Calculated properties

formula  space group  system  theory  remark  result
Si(100)-(2×1), with one Cl on each dimer atom  -  etch step (*Ge)(*Si)(*SiCl)SiCl + Cl(g) → (*Si)(*SiCl)SiCl2 + *Ge• (Cl• breaking the Si-Ge back bond, from the Si side; Ge in place of one of the site's Si neighbours), 1.18 nm² cell  HSE06-D3(BJ)//r2SCAN+rVV10  not checked against measurements; without the halogen atom's spin-orbit coupling  adsorption energy before reaction (negative if bound) -0.18 eV
SiO2 on the polar faces of 4H-SiC (model 4)  -  C atom (bonded to 1 H at 1.09 Å and 3 C at 1.63 to 1.65 Å; bonded to the added H; 0.9 Å into the 4H-SiC from the interface at the Si face (0001) of 4H-SiC) at a regular C-C bond with added 2 H (charge +2; 0.1 Å into the 4H-SiC from the interface at the Si face (0001) of 4H-SiC) in a stack  PBEsol ΔSCF on HSE06 geometries  atoms' shifts narrowly missed their lab check; one small model of the interface; a bond of the stack has broken; the named bond stays whole, and another breaks  core-level C 1s binding-energy shift (relative to the mean line inside the 4H-SiC without the defect) 3.45 eV; initial-state part of the C 1s shift (relative to the mean line inside the 4H-SiC without the defect) 3.05 eV; final-state (screening) part of the C 1s shift (relative to the mean line inside the 4H-SiC without the defect) 0.40 eV
amorphous multicomponent oxide with In, Ga and Zn cations in a mole ratio of 3:2:1  -  In atom (bonded to 6 O; 2.95 Å from the defect) at interstitial H (charge +1; as a hydroxyl; nearest metals Ga at 2.4 Å, In at 2.5 Å, In at 2.8 Å, In at 2.9 Å and In at 3.0 Å)  DFT-r2SCAN  such values missed their lab check, which had only other elements; a learned potential made the glass  quadrupole coupling C_Q of ¹¹⁵In -308 MHz; field-gradient asymmetry η 0.38
amorphous multicomponent oxide with In, Ga and Zn cations in a mole ratio of 10:1:1  -  O atom (bonded to 3 In; 3.07 Å from the defect) at interstitial H (charge -1; as H on metal; nearest metals Zn at 1.9 Å, Ga at 2.0 Å, In at 2.1 Å, In at 3.1 Å and In at 3.1 Å)  HSE06 on r2SCAN geometries  such values missed their lab check; a learned potential made the glass; usually not the lowest form at this charge  quadrupole coupling C_Q of ¹⁷O 6.27 MHz
beta-Ga2O3  -  niobium-on-gallium substitution, octahedrally coordinated Ga site, +1 charge state, 1 unpaired electron, free-carrier scattering excluded, defect density 1×10²⁰ /cm³  r2SCAN + T-matrix and Boltzmann transport  this method missed its lab check on dopants that give free carriers; the defect's scattering is probably a little low; leaves out scattering by the defect's spin or reorientation  mean phonon-defect scattering rate (1.5 THz) 0.68 ns⁻¹; mean phonon-defect scattering rate (2 THz) 4.0 ns⁻¹; mean phonon-defect scattering rate (3 THz) 54 ns⁻¹; mean phonon-defect scattering rate (4 THz) 45 ns⁻¹; mean phonon-defect scattering rate (6 THz) 29 ns⁻¹
α-Al2O3  R-3c, rhombohedral  silver in an interstitial position, charge +1, atom: O with 4 Al at 1.89 to 2.12 Å and 1 Ag at 2.18 Å, 2.2 Å from the defect  HSE06 ΔSCF on r2SCAN geometries  such values missed their lab check; metastable, as the same atoms form a lower defect  core-level O 1s binding-energy shift (relative to the perfect crystal) 0.17 eV
rhombohedral ZnInGaO4  R3m, rhombohedral  iridium-on-zinc substitution, ordered cell, q = +3, no phonon-electron scattering, isotropic average  HSE06 (partly with r2SCAN force constants) + T-matrix and Boltzmann transport  the same calculation in r2SCAN missed its lab check on dopants that give free carriers; the defect's scattering is probably a little low; the real, disordered material conducts heat much less well  lattice thermal conductivity at 300 K (1e17 defects/cm³) 24.6 W/(m K); lattice thermal conductivity at 300 K (1e18 defects/cm³) 24.4 W/(m K); lattice thermal conductivity at 300 K (1e19 defects/cm³) 22.8 W/(m K); lattice thermal conductivity at 300 K (1e20 defects/cm³) 16.5 W/(m K); lattice thermal conductivity at 300 K (1e21 defects/cm³) 8.50 W/(m K)
clean, dimerized Si0.5Ge0.5(100) with p(2x2) dimer buckling  -  N atom (bonded to 2 C and Hf, and to Si of the surface) of intact adsorbed HfCp(NMe2)3, at a coverage of 0.82/nm²  r2SCAN ΔSCF on r2SCAN+rVV10 geometries  not checked against measurements; one random arrangement of the alloy; partly dissociated, with a bond stretched by over 18%; at best metastable, as a reacted form is lower  core-level N 1s binding-energy shift (relative to N bonded to 2 C and Hf in gaseous HfCp(NMe2)3, a mean over 3 such atoms) 1.17 eV; initial-state part of the N 1s shift (relative to N bonded to 2 C and Hf in gaseous HfCp(NMe2)3, a mean over 3 such atoms) 2.86 eV; final-state (screening) part of the N 1s shift (relative to N bonded to 2 C and Hf in gaseous HfCp(NMe2)3, a mean over 3 such atoms) -1.69 eV
H2O2-induced oxidation in water of the Zn–S linkage in a Zn(OH)(H2O)2–SH cluster representing ZnS  -  multistep oxidation in 1 M etchant with 3 extra explicit solvent waters  r2SCAN-D4/SMD//B3LYP-D4  this method missed its lab check; the metal has fewer neighbors than in many solids, so may react far more easily than its film; the metal may hold too few waters; ωB97M-V's barriers on metals are below measured ones  Gibbs energy barrier at 25 °C (largest rise from the reactants or any minimum reached first) 71.3 kJ/mol; log10 of the Eyring rate per bond in s⁻¹ (25 °C, 1 mol/L of etchant) 0.3
tin-doped HfO2, antipolar orthorhombic phase (Pbca), dopant concentration 6.25% of cation sites  -  coherent with the (001) plane of the polar phase at -2% biaxial strain, in its own most stable orientation, one SQS supercell (Hf30Sn2O64)  r2SCAN+rVV10  -  volume per cation site 32.92 Å³; mean in-plane stress (positive if tensile) 0.6 GPa
thermal ALD of ZrSi2 on Si-terminated ZrSi2(021) (axes c < a < b) from ZrCp2Cl2, then SiH4, then H2  -  doses: 10 Pa for 2 s then 100 Pa for 10 s then 100 Pa for 10 s, with 5 s purges  a mean-field microkinetic model on rev-vdW-DF2 (worse than guessing on published processes)  this model missed its lab check; the model has no sink for the precursor's carbon, so any that stays limits growth; no growth of ZrSi2, with solid SiC favoured; that may be false, as this functional puts deposition too far uphill  net Si growth per cycle (100 °C) 0.00 atoms/nm²; net Zr growth per cycle (100 °C) 0.00 atoms/nm²; net Si growth per cycle (200 °C) 0.00 atoms/nm²; net Zr growth per cycle (200 °C) 0.00 atoms/nm²; net Si growth per cycle (300 °C) 0.00 atoms/nm²; net Zr growth per cycle (300 °C) 0.00 atoms/nm²
zinc-blende GaAs  F-43m  Ga on As's site next to Si on As's site, charge -1, atom: Si with 4 Ga at 2.38 to 2.45 Å, part of the defect  HSE06 ΔSCF on r2SCAN geometries  such values missed their lab check; one k-point can split like atoms by about 0.3 eV; the frozen core may make Si's shifts 10 to 20% too large  core-level Si 2p binding-energy shift (relative to Si on Ga's site at charge +1) -2.68 eV
Ga-Zn-O in the amorphous phase (Ga:Zn at. ratio 2:1)  -  Zn atom (neighbours O at 1.94, 1.94, 1.99 and 2.03 Å; nearest metal Ga at 2.93 Å), no defects, quench #3  r2SCAN ΔSCF  not checked against measurements; a learned potential made the glass  core-level Zn 2p binding-energy shift (relative to its element's mean in the defect-free film) -0.29 eV
the reaction Sc(Me-amd)Cp2* + H* → Sc(Me-amd)(Cp)* + CpH* on Sc/Si-terminated ScSi(010) (axes c < a < b)  -  Me-amd: N,N'-dimethylacetamidinate  rev-vdW-DF2  this method missed its lab check; an adsorbate's ring lies on the surface, and has nearly left its metal; the path may rise further; only an estimate, as no saddle converged  activation barrier from the separately adsorbed reactants 2.17 eV
cubic ordered Mg0.75Cd0.25Te  P-43m, cubic  titanium in an interstitial position, ordered alloy, under the most favorable growth conditions for the defect, Δμ_Ti = -0.69 eV relative to the elemental phase  r2SCAN+rVV10 with HSE06 band edges  a lower state may be missing; an unsure finite-size correction; not checked against measurements  formation energy with Fermi level at valence band top (charge +3) -1.00 eV
reaction of MoI* with H* forming Mo* and HI* on Mo(111)  -  -  non-spin-polarized r2SCAN+rVV10//rev-vdW-DF2 in VASP  the same calculation in rev-vdW-DF2 missed its lab check; these minima needn't be the lowest  forward barrier from the local minimum just before the transition state 2.734 eV